| crystal | case | functional | remark | lower bound on the orders of magnitude by which uptake is faster on Cu(111) than on SiO$_2$ at 250 °C | upper limit of the log10 uptake-rate ratio Cu(111)/SiO$_2$ at 250 °C |
|---|---|---|---|---|---|
| bare Cu(111) versus amorphous SiO2 with 4.1 OH per nm² | initial uptake of tetrakis(tert-butoxo)hafnium after the inhibitor bis(dimethylamino)dimethylsilane (100 Pa; a layer with a one-molecule gap in each cell wherever it stays), precursor at 10 Pa | transition-state theory on rev-vdW-DF2//r²SCAN+rVV10 (no better than guessing on published processes) | this method missed its lab check on sticking probabilities; first steps on ideal surfaces, not a film's selectivity; one patch of a glass that a learned potential made; the limits are for a further step that takes 1 s or no time; the slab has a lower form; this approach missed its lab check on selectivity; uptake on SiO2 may be too high | -0.2 | 2.7 |